HfZrTi$_4$N$_6$ (P3m1), oxygen dopant on a nitrogen site ($\mathrm{O_{N}}$) (site 2 of 6), 1 out of 24 by HISS → D(E) averaged from about 0.4 eV below to about 0.4 eV above E$_F$ 0.293 states/eV per atom
CuAlTiS$_4$ (Imma), neutral native titanium interstitial ($\mathrm{Ti_{i}}$), supercell of 28 atoms by r2SCAN → D(E) averaged from about 0.4 eV below to about 0.4 eV above E$_F$ 0.434 states/eV per atom
Sr2Pd3CuZn4 (P-4m2) by BEEF-vdW → D(E) averaged from about 0.4 eV below to about 0.4 eV above E$_F$ 0.381 states/eV per atom
Nb$_2$IrRh (P4/mmm), neutral antisite niobium on the iridium sublattice ($\mathrm{Nb_{Ir}}$), supercell of 32 atoms by HSE03 → D(E) averaged from about 0.4 eV below to about 0.4 eV above E$_F$ 0.627 states/eV per atom
Ta$_8$Pt (I4/mmm), neutral antisite platinum on the tantalum sublattice ($\mathrm{Pt_{Ta}}$) (8-fold site), supercell of 27 atoms by PBEsol → D(E) averaged from about 0.4 eV below to about 0.4 eV above E$_F$ 0.832 states/eV per atom
Ti$_2$InN (P6$_3$/mmc), scandium dopant on an indium site ($\mathrm{Sc_{In}}$), 1 out of 8 by HSE06 → D(E) averaged from about 0.4 eV below to about 0.4 eV above E$_F$ 0.424 states/eV per atom
ordered Mg$_{0.75}$Zn$_{0.25}$Cu$_2$ (Cm), neutral antisite zinc on the copper sublattice ($\mathrm{Zn_{Cu}}$) (site 2 of 6), supercell of 36 atoms by r2SCAN → D(E) averaged from about 0.4 eV below to about 0.4 eV above E$_F$ 0.360 states/eV per atom
Y$_5$Ag (P4/mmm) by r2SCAN+SOC → D(E) averaged from about 0.4 eV below to about 0.4 eV above E$_F$ 1.445 states/eV per atom
Sr2AgGe2 (C2/m), neutral Ge interstitial, 30-atom cell by HSEsol → D(E) averaged from about 0.4 eV below to about 0.4 eV above E$_F$ 0.265 states/eV per atom
Ni13Au3 (Amm2), Li substituting for Au (next to 2 Au and 10 Ni), 1 in 6 by r2SCAN → D(E) averaged from about 0.4 eV below to about 0.4 eV above E$_F$ 1.097 states/eV per atom, total spin moment per cell 17.5 μ_B, largest local magnetic moment (spin contribution) 0.768 μ_B
La$_3$Ag$_5$Zn$_6$ (C2/m), neutral lanthanum vacancy ($\mathrm{V_{La}}$) (18-fold site), supercell of 28 atoms by HSE06 → D(E) averaged from about 0.4 eV below to about 0.4 eV above E$_F$ 0.460 states/eV per atom
Mg$_2$LaSi$_2$ (I4/mmm), arsenic dopant on a silicon site ($\mathrm{As_{Si}}$), x_As = 6.25% by r2SCAN → D(E) averaged from about 0.4 eV below to about 0.4 eV above E$_F$ 0.391 states/eV per atom
Ca$_4$Nb$_4$Sn$_3$Ge (Amm2) by HISS → D(E) averaged from about 0.4 eV below to about 0.4 eV above E$_F$ 0.447 states/eV per atom
HfZrSeTe3 (Cm), Sb substituting for Te (site 2 of 3), 1 in 18 by HSEsol → D(E) averaged from about 0.4 eV below to about 0.4 eV above E$_F$ 0.144 states/eV per atom
Pd$_4$CuSn (C2/m), neutral palladium vacancy ($\mathrm{V_{Pd}}$) (next to 2 Cu, 7 Pd and 3 Sn), supercell of 36 atoms by optB88-vdW → D(E) averaged from about 0.4 eV below to about 0.4 eV above E$_F$ 0.459 states/eV per atom
TaWS3Se (P1) by r2SCAN+D3(BJ) → D(E) averaged from about 0.4 eV below to about 0.4 eV above E$_F$ 0.413 states/eV per atom